We ran r²SCAN+rVV10 with HSE06 band edges on Pm-3n Nb3Pt(100) on Fm-3m CdF2(110), fit 3 (remark: this method failed a lab check: a barrier's change between two metals on one substrate) and found that its electron barrier height is 0.186 eV and its hole barrier height is 5.04 eV. When the interface between V and InAlAs2 (001) is calculated with r²SCAN with HSE06 band edges (remark: this method failed a lab check: a barrier's change between two contacts on one III–V crystal; this method failed a lab check: a barrier's change between two nitrides or other such compounds on Si or Ge), the electron barrier height is 0.644 eV and the hole barrier height is 0.716 eV. When the NiAl (110)/tetragonal GeO2 (100) interface, coincidence cell 2 is calculated with r²SCAN+rVV10 with HSE06 band edges (remark: this method failed a lab check: a barrier's change between two metals on one substrate), the electron barrier height is 0.0861 eV and the hole barrier height is 3.66 eV. When W (110)/HfSiO4 (101) is calculated with r²SCAN+rVV10 with HSE06 band edges, the electron barrier height is 2.94 eV. We ran r²SCAN+rVV10 with HSE06 band edges on the SrMg (100)/LiF (100) interface (remark: this method failed a lab check: a barrier's change between two metals on one substrate) and found that its electron barrier height is 4.23 eV and its hole barrier height is 7.62 eV. When W (110)/LiNbO3 (11−20) is calculated with r²SCAN+rVV10 with HSE06 band edges, the electron barrier height is 0.883 eV. When the interface between Dy and InGaP2 (110) is calculated with r²SCAN with HSE06 band edges (remark: this method failed a lab check: a barrier's change between two contacts on one III–V crystal; this method failed a lab check: a barrier's change between two nitrides or other such compounds on Si or Ge; 4f levels left out), the electron barrier height is 1.10 eV and the hole barrier height is 0.637 eV. We ran r²SCAN+rVV10 with HSE06 band edges on 1L antimonene in contact with Mo (110) (remark: this method failed a lab check: a barrier's change between two contacts, against spectra) and found that its electron barrier height is 0.834 eV and its hole barrier height is 0.635 eV. When P63/mmc Ru(0001) on P42/mnm ZnSb2O6(101) is calculated with r²SCAN+rVV10 with HSE06 band edges (remark: this method failed a lab check: a barrier's change between two metals on one substrate), the electron barrier height is -0.110 eV and the hole barrier height is 2.92 eV. We ran r²SCAN+rVV10 with HSE06 band edges on 1L PtTe2 in contact with Tl (0001) (remark: this method failed a lab check: a barrier's change between two contacts, against spectra) and found that its electron barrier height is 0.545 eV and its hole barrier height is 0.107 eV. We ran r²SCAN+rVV10 with HSE06 band edges on the Ru (10-10)/HfPdSn (110) interface (remark: this method failed a lab check: a barrier's change between two metals on one substrate) and found that its electron barrier height is 0.332 eV and its hole barrier height is 0.249 eV. We ran r²SCAN with HSE06 band edges on Ti on InAs(001) (remark: this method failed a lab check: a barrier's change between two contacts on one III–V crystal; this method failed a lab check: a barrier's change between two nitrides or other such compounds on Si or Ge) and found that its electron barrier height is -0.424 eV and its hole barrier height is 0.674 eV. We ran r²SCAN with HSE06 band edges on the interface between TiAl and CdSe (000-1) (remark: this method failed a lab check: a barrier's change between two contacts on one III–V crystal; this method failed a lab check: a barrier's change between two nitrides or other such compounds on Si or Ge) and found that its electron barrier height is 0.213 eV and its hole barrier height is 1.20 eV. When the interface between TiGe2 and ZnS (001) is calculated with r²SCAN with HSE06 band edges (remark: this method failed a lab check: a barrier's change between two contacts on one III–V crystal; this method failed a lab check: a barrier's change between two nitrides or other such compounds on Si or Ge), the electron barrier height is 1.21 eV and the hole barrier height is 2.15 eV. When La on GaP(110) is calculated with r²SCAN with HSE06 band edges (remark: this method failed a lab check: a barrier's change between two contacts on one III–V crystal; this method failed a lab check: a barrier's change between two nitrides or other such compounds on Si or Ge), the electron barrier height is 0.986 eV and the hole barrier height is 1.25 eV. We ran r²SCAN+rVV10 with HSE06 band edges on the Pt (111)/ZnTe (111)A interface, coincidence cell 4 (remark: this method failed a lab check: a barrier's change between two metals on one substrate) and found that its electron barrier height is 1.61 eV and its hole barrier height is 0.420 eV. When Fm-3m Al(111) on P63mc AlN(11-20) is calculated with r²SCAN+rVV10 with HSE06 band edges (remark: this method failed a lab check: a barrier's change between two metals on one substrate), the electron barrier height is 2.36 eV and the hole barrier height is 3.28 eV. In the lab, Al on AlN shows a Schottky barrier for electrons of 1.76 eV (film). When the Hf3Al3C5 (0001)/BeTe (110) interface is calculated with r²SCAN+rVV10 with HSE06 band edges (remark: this method failed a lab check: a barrier's change between two metals on one substrate), the electron barrier height is 1.56 eV and the hole barrier height is 0.823 eV. When the TaSi2 (10-10)/ZnF2 (110) interface is calculated with r²SCAN+rVV10 with HSE06 band edges (remark: this method failed a lab check: a barrier's change between two metals on one substrate), the electron barrier height is 0.888 eV and the hole barrier height is 5.27 eV. We ran r²SCAN+rVV10 with HSE06 band edges on the CoSi2 (111)/monoclinic HfO2 (10-1) interface (remark: this method failed a lab check: a barrier's change between two metals on one substrate) and found that its electron barrier height is 1.68 eV and its hole barrier height is 3.98 eV. When an Al0.6Si0.4O1.7/GaN gate stack is calculated with r²SCAN with hybrid band edges (remark: a learned potential made the glass; this method failed a lab check: barrier for electrons), the CBM of Al0.6Si0.4O1.7 relative to GaN is 3.38 eV. We ran r²SCAN+rVV10 with HSE06 band edges on 1L MoSSe (S side down) in contact with NbC (100) (remark: this method failed a lab check: a barrier's change between two contacts, against spectra) and found that its electron barrier height is 0.191 eV and its hole barrier height is 1.76 eV. When the interface between In and GaP (001) is calculated with r²SCAN with HSE06 band edges (remark: this method failed a lab check: a barrier's change between two contacts on one III–V crystal; this method failed a lab check: a barrier's change between two nitrides or other such compounds on Si or Ge), the electron barrier height is 1.48 eV and the hole barrier height is 0.755 eV. Experiment gives In on GaP a Schottky barrier for holes of 1.04 eV ((110) face, laterally homogeneous, image-force corrected, I/V). When the interface between Er3Si5 and InAs (110) is calculated with r²SCAN with HSE06 band edges (remark: this method failed a lab check: a barrier's change between two contacts on one III–V crystal; this method failed a lab check: a barrier's change between two nitrides or other such compounds on Si or Ge; 4f levels left out), the electron barrier height is -0.564 eV and the hole barrier height is 0.813 eV.